| Compound | Space group | Functional | Vibrational Helmholtz free energy at 50 K [meV atom⁻¹] | Vibrational Helmholtz free energy at 100 K [meV atom⁻¹] | Vibrational Helmholtz free energy at 200 K [meV atom⁻¹] | Vibrational Helmholtz free energy at 298 K [meV atom⁻¹] | Vibrational Helmholtz free energy at 600 K [meV atom⁻¹] | Vibrational Helmholtz free energy at 1000 K [meV atom⁻¹] |
|---|---|---|---|---|---|---|---|---|
| BaLaCuO4 | I4mm | r2SCAN | 49 | 46 | 34 | 12 | -93 | -291 |
| spinel MgHo₂Se₄ | - | r²SCAN+rVV10 | 26 | 20 | -3 | -37 | -186 | -442 |
| NiLaSi | I4₁md | r2SCAN | 30 | 26 | 5 | -26 | -164 | -407 |
| Si₅H₈Cl₄ | I4̄ | r²SCAN+rVV10 | 129 | 126 | 115 | 99 | 19 | -133 |
| potassium triiodomercurate | Pna2₁ | r²SCAN+rVV10 | 9 | -4 | -46 | -100 | -310 | -649 |
| SrPtSbO6 | P312 | r2SCAN | 64 | 62 | 52 | 33 | -59 | -236 |
| FeCsI₃ | C2/c | r²SCAN+U+rVV10 | 11 | 0.0 | -37 | -87 | -285 | -607 |
| BaNO₃Cl | Pnma | r2SCAN | 79 | 75 | 59 | 35 | -73 | -269 |
| CrAlGa₂S₆ | C2/c | r2SCAN | 46 | 44 | 31 | 9 | -98 | -298 |
| α-lithium aluminum hexahydride | - | r2SCAN | 138 | 138 | 135 | 127 | 79 | -27 |
| Ca3C3Se | P1 | r2SCAN | 67 | 65 | 52 | 31 | -71 | -260 |
| perovskite potassium copper fluoride | I4/mcm | r2SCAN | 41 | 38 | 23 | -3 | -121 | -337 |
| Lu4Zr3O12 | P1 | r2SCAN | 63 | 61 | 51 | 34 | -56 | -232 |
| dicobalt germanide | Pnma | r2SCAN | 36 | 34 | 19 | -7 | -127 | -345 |
| V₂Cr₂MgS₈ | Imm2 | r2SCAN | 45 | 43 | 30 | 8 | -99 | -300 |
| alpha-zinc silicate | - | r2SCAN | 79 | 77 | 68 | 52 | -29 | -191 |
| Sr2MnUO6 | P21/c | r²SCAN+U | 51 | 48 | 36 | 14 | -91 | -287 |
| AlLa₃O | Pm3̄m | r²SCAN+rVV10 | 29 | 24 | 2 | -31 | -176 | -426 |
| fluorite-type SrCl2 | Fm-3m | r²SCAN+rVV10 | 25 | 21 | -1 | -35 | -181 | -435 |
| SrBiO₅As | P1̄ | r2SCAN | 62 | 59 | 46 | 25 | -76 | -265 |
| bismuth titanium niobate | P2₁ | r2SCAN | 57 | 55 | 42 | 21 | -81 | -273 |
| VSr₂S₄ | Pnn2 | r²SCAN+rVV10 | 35 | 31 | 12 | -18 | -150 | -383 |
| MgTm₂Se₄ spinel | - | r²SCAN+rVV10 | 26 | 21 | -2 | -36 | -184 | -439 |
| silver tellurate | C2/m | r2SCAN | 55 | 52 | 38 | 16 | -91 | -288 |
| TiFeTe | F4̄3m | r2SCAN | 40 | 38 | 25 | 2 | -110 | -318 |
| Sr₂BaTe₃ | P3̄m1 | r²SCAN+rVV10 | 16 | 8 | -23 | -66 | -242 | -536 |
| ScCuTe₂ | C2/m | r²SCAN+rVV10 | 23 | 17 | -7 | -43 | -198 | -463 |
| Ga₅CoLu | P4/mmm | r2SCAN | 28 | 24 | 4 | -27 | -165 | -409 |
| HfY₂S₅ | Pnma | r2SCAN | 38 | 35 | 20 | -5 | -124 | -340 |
| CaBiB₂O₆ | R3̄ | r2SCAN | 88 | 86 | 77 | 62 | -19 | -177 |
| LiH₂C₅O₄ | P1̄ | r2SCAN | 161 | 160 | 154 | 144 | 92 | -20 |
| CrBaAsO₆ | P312 | r²SCAN+U | 72 | 70 | 61 | 45 | -40 | -206 |